Computed values

With TASK on r2SCAN geometries, we obtain for GaAlAs2 (P-4m2) with Si on 1.56% of the As sites (3.4×10²⁰ cm⁻³) (ordered alloy, periodic array of neutral dopants, at the undoped r2SCAN lattice, no spin-orbit coupling) (remark: not checked against measurements) a valence band edge shift due to doping (lowest split component) of -0.324 eV, a spectral weight of the lowest sublevel of the split valence band edge of 11 %, a ΔE on doping of the 2nd-lowest split VBM level of 0.100 eV and a share of the valence-band-edge spectral weight in the second-lowest split level of 88 %.

Calculations on cubic SrTiO3 (Pm-3m) with Sb on 3.7% of the Ti sites (6.2×10²⁰ cm⁻³) (periodic array of neutral dopants, at the undoped r2SCAN lattice, no spin-orbit coupling) with LAK on r2SCAN geometries (remark: not checked against measurements; forms that distort the whole host were lower) yield a valence band edge shift due to doping (lowest split component) of -0.166 eV, a spectral weight of the lowest sublevel of the split valence band edge of 13 %, a ΔE on doping of the 2nd-lowest split VBM level of -0.029 eV and a share of the valence-band-edge spectral weight in the second-lowest split level of 86 %.